orthorhombic CsCuHfSe3 (space group Cmcm) by HSE → enthalpy of formation -1.29 eV per atom
Pb2LaCl2F5 (space group I4/mmm) by r2SCAN+rVV10 → average volume per atom 16.8 Å³ per atom
orthorhombic Mn3Fe2GaGe2 (space group Cmcm) by r²SCAN → ρ 7.47 g/cm³, atomisation energy per atom 3.87 eV per atom, DOS(E_F) 0.411 per eV per atom
rhombohedral InGa3(BO3)4 (space group R-3) by G0W0 from r2SCAN → computed G₀W₀ quasiparticle band gap 6.82 eV
Li3Zr6N2 (space group P-3m1), no spin by r²SCAN → ρ 4.64 g/cm³, atomisation energy per atom 4.92 eV per atom, DOS(E_F) 0.747 per eV per atom
tetragonal Mg3CdTe4 (space group I-42m), (110) slab, against: water by HSE06, as a correction to r2SCAN+rVV10 → ionization energy I from DFT-HSE06 6.23 eV, HSE06 electron affinity 3.23 eV
Cd2SiO4 (space group Fd-3m) by r²SCAN → enthalpy of formation -1.95 eV per atom
CsVN2 (space group Fd-3m) by r²SCAN → magnetization M 0.00 Bohr magnetons per atom